Computed values

orthorhombic RhSi (space group Pnma, No. 62), Cr-for-Rh substitution, rich limits set by the pure elements or spontaneous vacancies, ignoring other compounds / optB86b-vdW on r2SCAN geometries (remark: not checked against measurements) / solution energy (Rh-rich, Cr from bulk Cr): 1.64 eV / solution energy (Si-rich, Cr from bulk Cr): 0.07 eV
amorphous InGaZnO4 surface model (OH coverage = 6.9 nm⁻²), band of the bend of OH bonded to Ga (the lower in wavenumber of 2 such; one mode per cell) at the reacting site before the step O-H* + O-AlMe2* → (O)2AlMe* + CH4 (earlier: AlMe3 monomer binds at O-H and loses Me as CH4), 1.2 nm² cell / r2SCAN+rVV10 (remark: not checked against measurements; one small patch, and a learned potential made the glass; noisy force constants) / infrared intensity (per cell, field normal to the surface): 21 km/mol
free-standing SnO2(110) thin film (rutile, P42/mnm, 6 cation layers), 2×1 cell, bare, doped with 1 Ti for Sn per 43 Å² cell, dopants in the middle layers / one-shot HSE06 on r2SCAN+rVV10 orbitals and geometries (remark: not checked against measurements) / solution energy (taking up rutile TiO2 and giving off rutile SnO2): 0.377 eV per Ti
otherwise H-covered Ge(001)-2×1, reaction CH3* + H* → CH4(g) (recombinative desorption) at facing atoms of two dimer rows (Ge-CH3 and Ge-H), 2.56 nm² cell / r2SCAN+rVV10 / zero-point correction to the activation barrier: -0.07 eV / zero-point correction to the reaction energy (to the separated products): 0.02 eV
cleavage of the Si–N bond in the cluster model Si(OSiH3)(NH2)2–NHSiH3 of silicon oxynitride by OH⁻ and N(CH3)4⁺ in water, 3 further explicit waters, etchant at 1 mol/L, its parts already together, associative path / ωB97M-V/SMD//B3LYP-D4 (remark: this method missed its lab check) / electronic energy of the product complex relative to the separated reactants: -101.9 kJ/mol
InP (space group F-43m, No. 216), ordered alloy with N substituting for 1 of 8 P atoms, neutral In8P7N cell of symmetry F-43m, in shear on (111) along [11-2], other stresses relaxed / r²SCAN / strain normal to the plane (at 1.4% shear strain): 0.0 % / strain normal to the plane (at 3.5% shear strain): 0.0 % / strain normal to the plane (at 7% shear strain): 0.0 % / strain normal to the plane (at 10.5% shear strain): 0.0 % / strain normal to the plane (at 14% shear strain): -0.1 % / strain normal to the plane (at 17.5% shear strain): -0.3 %
cubic In2O3, Al interstitial defect, charge +3 / HSE06 (partly with r2SCAN force constants) + T-matrix (remark: not checked against measurements; the defect's scattering is probably a little low; a charged defect's resonance can depend on the cell's size) / lowest resonant phonon-scattering frequency (sharp or broad, from the scattering phase shifts): 2.0 THz
iridium(111) carrying a quarter monolayer of oxygen in fcc hollows, (2×2), band of the antisymmetric Pt-C stretch of CH bonded to two C and Pt (mixed with the skeletal bend at CH bonded to two C and Pt; one mode per cell) at the reacting site after the step Pt(MeCp)Me3 → C9H15Pt* + H* (Pt(MeCp)Me3 dissociates at a C-H bond of the ring's methyl), 1.0 nm² cell / PBEsol (remark: the product may have lower forms) / mean length of the stretching bonds: 2.310 Å
reaction of SiF(OH)3 with H2O to form Si(OH)4 and HF in the gas phase / transition-state theory with Eckart tunneling on CCSD(T)//ωB97X-D3(BJ) (remark: the same calculation in ωB97M-V missed its lab check on rates) / log10 of the rate constant in cm³ molecule⁻¹ s⁻¹ (100 °C, high-pressure limit): -29.7 / log10 of the rate constant in cm³ molecule⁻¹ s⁻¹ (200 °C, high-pressure limit): -26.5 / log10 of the rate constant in cm³ molecule⁻¹ s⁻¹ (300 °C, high-pressure limit): -24.4 / log10 of the rate constant in cm³ molecule⁻¹ s⁻¹ (400 °C, high-pressure limit): -22.9
hydroxylated wurtzite ZnO(0001) surface with 5.6 OH per nm² in bridge sites, surface O atom (bonded to H and 2 Zn; accepting an H bond from O; 0.2 Å above the adsorbate-free surface's top heavy atom; one of 2 alike) beside reacted GaEt3 (split into C4H10Ga (on O) and C2H5 (on Zn)), coverage 0.92 per nm² / r2SCAN+rVV10 (remark: the slab has an unscreened polarization field; other products may be lower) / bond length O-H: 0.96 Å / shortest bond length O-Zn: 2.05 Å / longest bond length O-Zn: 2.06 Å / hydrogen-bond length from H to its acceptor (accepted from O): 2.22 Å
a-In–Ga–Zn–O with cation ratio In:Ga:Zn = 1:1:2, O atom (neighbours Ga at 1.86 Å (which has 4 O), Zn at 1.91 Å (4 O), In at 2.03 Å (5 O); 2.88 Å from the defect) at an O vacancy holding one H (charge -1; as H on metal; the missing O was bonded to 1 In, 1 Ga and 2 Zn; nearest metals In at 1.6 Å, Ga at 1.6 Å, Zn at 2.5 Å, Ga at 2.9 Å and Zn at 2.9 Å) / r²SCAN (remark: such values missed their lab check; a learned potential made the glass; metals trap two of the electrons, and in HSE06 such forms are almost never as stable as charge +1) / quadrupole coupling C_Q of ¹⁷O: 5.34 MHz / field-gradient asymmetry η: 0.14
hexagonal IrAl3 (space group P63/mmc, No. 194), Na3As-type structure, in shear on (0001) along [-12-10], other stresses relaxed / r²SCAN (remark: past the first instability in r2SCAN) / lowest phonon frequency (over a small supercell's wavevectors without the translations, negative if imaginary, at 21% shear strain): 1.47 THz / lowest phonon frequency (over a small supercell's wavevectors without the translations, negative if imaginary, at 24.5% shear strain): 1.12 THz / lowest phonon frequency (over a small supercell's wavevectors without the translations, negative if imaginary, at 28% shear strain): -0.61 THz
tetragonal SrTiO3 (space group I4/mcm, No. 140), Ru-for-Ti substitution, charge +1, spin 3/2, about C1 symmetry, nucleus: O with 1 Ru at 1.94 Å, 1 Ti at 2.01 Å and 2 Sr at 2.67 to 2.74 Å, 1.94 Å from the atom with the most spin / HSE06 (remark: some of the distortion may be the host's own) / isotropic ¹⁷O hyperfine coupling a: -2.50 MHz / axial ¹⁷O hyperfine coupling b (A∥ = a + 2b): 3.84 MHz / quadrupole coupling eQVzz/h of ¹⁷O: -4.25 MHz / field-gradient asymmetry η: 0.02 / net spin on the atom (in its Voronoi cell): 0.128 electrons / net s spin on the atom (in its PAW sphere): 0.002 electrons
AlP (F-43m) at a substitutional Se doping level of 3.8×10²⁰ cm⁻³ (P-site dopant fraction x = 1.56%), periodic array of neutral dopants, at the undoped r2SCAN lattice, site symmetry -43m / r²SCAN (remark: not checked against measurements) / mean nearest-neighbor distance of Se: 2.524 Å / displacement of Se from the lattice site: 0.00 Å / mean nearest-neighbor distance of the replaced atom in the undoped host: 2.372 Å
amorphous indium gallium oxide with an atomic In:Ga ratio of 1:2, Ga atom (bonded to 4 O; 3.13 Å from the defect) at an O vacancy holding two H (charge 0; as two H on metals; the missing O was bonded to 1 In and 2 Ga; nearest metals Ga at 2.0 Å, Ga at 2.2 Å, In at 2.3 Å, Ga at 2.8 Å and Ga at 3.5 Å) / HSE06 on r2SCAN geometries (remark: such values missed their lab check; a learned potential made the glass) / quadrupole coupling C_Q of ⁷¹Ga: 26.4 MHz
IrCl(CO)3 adsorbed on Si-terminated IrSi(011) (axes b < a < c) precovered with 7.6 CH3 per nm², 1.57 nm² cell / RPBE//rev-vdW-DF2 (remark: the same calculation in rev-vdW-DF2 missed its lab check on clean surfaces; an adsorbed state may be short-lived) / adsorption energy (negative if bound): 0.25 eV
reaction Ti(CH3)Cl3* → TiCl3* + CH3* on Al-terminated Al3Ti(110) precovered with 5.7 C2H5 per nm², 1.4 nm² cell / RPBE//rev-vdW-DF2 (remark: the program warned about an electronic state; the layer rearranges into a higher form than its reference, and a lower one may exist; a lower path may have been missed; only an estimate, as no saddle converged) / energy of the transition state relative to the gas-phase reactant: 3.18 eV
Cl/Si(100)-(2×1) with Cl-Si-Si-Cl dimers, etch step Cl2(g) → Cl (held as an anion, near the surface but with no covalent bond to it) + Cl (on the site's own Si and its neighbour Si), with the surface's Si-Si parted (the first reaction of Cl2 near the Si-Ge back bond of (*Ge)(*Si)(*SiCl)SiCl; Ge in place of one of the site's Si neighbours), 1.18 nm² cell / r2SCAN+rVV10 (remark: its k-points omit Γ, so the gap may be too wide) / calculated gap of the thin slab with its surface states (before the step): 1.51 eV / calculated gap of the thin slab with its surface states (at the transition state): 1.17 eV / calculated gap of the thin slab with its surface states (with the products adsorbed): 0.81 eV
As on Ga's site with added H near the interface of Al2O3 on cation-terminated In0.5Ga0.5As(001), 9.3 Å into the In0.5Ga0.5As from interface 2, the lower cation-terminated (001) face of In0.5Ga0.5As against Al2O3 / HISS (remark: one site in one model; the passivant doesn't stay bonded at the defect; not checked against measurements) / passivation reaction energy (negative if exothermic) exchanging atoms with H2 molecules (Fermi level at mid-gap of In0.5Ga0.5As): 0.07 eV
the reaction SiI4* → SiI3* + I* on Si-terminated ZrSi2(021) (axes c < a < b) / harmonic transition-state theory on r2SCAN+rVV10//rev-vdW-DF2 (remark: the same calculation in rev-vdW-DF2 missed its lab check on barriers; it probably has a faster way to split) / log10 of the forward rate constant in s⁻¹ (200 °C): 10.8 / log10 of the forward rate constant in s⁻¹ (300 °C): 11.1 / log10 of the forward rate constant in s⁻¹ (400 °C): 11.4 / log10 of the backward rate constant in s⁻¹ (300 °C, per site at unit coverages): -1.3
bimolecular gas-phase O-transfer step from IrH(CO)3 + N2O to IrH(O)(CO)3 + N2 / r2SCAN-D4 on a saddle from the learned potential OrbMol-v2 (remark: not checked against measurements; DFT didn't confirm this saddle) / transition-state electronic energy relative to the separated reactants (singlet path): 179.5 kJ/mol
interstitial H in non-crystalline In-Hf oxide of metal ratio In:Hf = 5:1, charge -1, as a hydroxyl whose O is bonded to In at 2.15 Å, In at 2.27 Å, In at 2.37 Å, with the next O 2.56 Å from H / r²SCAN (remark: a learned potential made the glass; this method's wavenumbers just missed their lab check) / harmonic O-H stretch wavenumber: 3600 cm-1 / O-H bond length: 0.972 Å / Bader charge of H: 0.55 e
clean GaAs(110), reaction Bi(CH3)3(g) → Bi(CH3)2* + CH3* (dissociative adsorption; Bi(CH3)2 goes to the As atom and CH3 to the Ga atom) at two bonded surface atoms (bare Ga and bare As), 1.35 nm² cell / HSE06-D3(BJ)//r2SCAN+rVV10 (remark: r2SCAN+rVV10 missed its lab check on barriers) / activation barrier (from the adsorbed state): 1.28 eV / transition-state energy (relative to the separated reactants): 0.10 eV / reverse barrier: 2.06 eV / overall barrier (largest rise from any state to a later one): 1.28 eV
hexagonal ZrB2 (space group P6/mmm, No. 191), Fe impurity, rich limits set by the pure elements or spontaneous vacancies, ignoring other compounds / PBEsol on r2SCAN geometries (remark: not checked against measurements; may not be converged with the cell's size; this route is in doubt) / equilibrium activation energy of diffusion as an interstitial, from its most stable site (Zr-rich): 5.80 eV / equilibrium activation energy of diffusion as an interstitial, from its most stable site (B-rich): 7.22 eV